Simulation summary

At the r²SCAN+D3(BJ) level, a sheet of GaTeSiAs (P3m1) (2 layers) (remark: doubtful) shows an electron affinity (EA) of 4.48 eV.

At the DFT (r2SCAN) level, carbon-site sulfur (S(C)) (site 6 of 7) in 21R-silicon carbide (R3m) (4.76% S doping) shows a lattice parameter a of 3.103 Å, a c lattice constant of 53.32 Å, an avg. dopant–NN distance (4 neighbors) of 2.229 Å and a ΔV/V (per-atom volumes) of 2.347 %.

At the r²SCAN+SOC level, a sheet of ThBrCl (P21/m) (2 layers) shows an electron work function of 4.74 eV.

At the optB88-vdW level, silver-site lead (Pb(Ag)) in monoclinic AgH₃NBr (P2₁/m) (1-in-8 replacement) shows a net spin magnetic moment per cell of 0.999 Bohr magnetons and a largest on-site spin moment of 0.381 Bohr magnetons.

At the hybrid DFT (HSE06) level, a neutral Nb vacancy (site 1 of 2) in Hf2Nb2TiC5 (R3m) (40-atom cell) shows a DOS near E_F (about ±0.4 eV) of 0.211 states/eV per atom.

According to rev-vdW-DF2, aluminum-site tin (Sn(Al)) in trigonal SrInAlGe₂ (P3m1) (1-in-9 replacement) (remark: doubtful: it includes the strain energy of another functional's geometry) has a substitution energy E_sub of 0.51 eV.

According to DFT (PBEsol), tetragonal MnFe₂CoNi₂ (P4mm) has a DOS near E_F (about ±0.2 eV) of 0.970 states/eV per atom, a spin polarization P close to the Fermi level of 9.78 %, a G_Hill of 125.3 GPa, a polycrystalline Young's modulus (Hill) of 318.6 GPa, a single-crystal elastic constant C11 of 451.6 GPa and a single-crystal elastic constant C12 of 52.31 GPa.

At the hybrid DFT (HSE06) level, the (110) facet of tetragonal Y₂PtIn (P4/mmm) (10.0 Å slab) shows a computed bandgap energy of 0.00 eV.

According to MACE-MPA-0 (machine-learned potential), the (101) facet of tetragonal FeIr₄Zn (P4/mmm) (10.5 Å slab) (remark: not the ground state) has a γ_surf of 2.32 J m⁻².

According to DFT (r2SCAN), O substituting for N (site 2 of 8) in InAl3N4 (Pm) (1 in 16) has a net spin magnetic moment per cell of 0.926 Bohr magnetons and a largest on-site spin moment of 0.110 Bohr magnetons.

According to DFT (PBEsol), the (010) facet of monoclinic Cs₂BaI₄ (C2/m) (10.2 Å slab) has a computed bandgap energy of 3.46 eV.

According to rVV10, sulfur-site bromine (Br(S)) in CdI2-type silicon disulfide (P3̄m1) (1-in-36 replacement) has a substitution energy E_sub of 0.36 eV.

According to DFT (PBEsol), the (010) facet of monoclinic Al₂NP (Cm) (6.9 Å slab) has an electron affinity (EA) of 3.82 eV.

According to DFT (PBEsol), Pd2Pt (P-1) has a DOS near E_F (about ±0.4 eV) of 1.641 states/eV per atom.

At the r²SCAN+SOC level, the (010) facet of orthorhombic HfAuN (Pmmn) (10.1 Å slab) (remark: doubtful) shows a DOS near E_F (about ±0.2 eV) of 0.267 states/eV per atom.

According to DFT-LDA, a neutral gallium antisite on the indium site (Ga(In)) (site 1 of 2) in monoclinic In₂GaAl₅N₈ (Cm) (relative to the pure elements, supercell of 32 atoms) (remark: doubtful: it includes the strain energy of another functional's geometry) has a defect formation energy of -1.35 eV.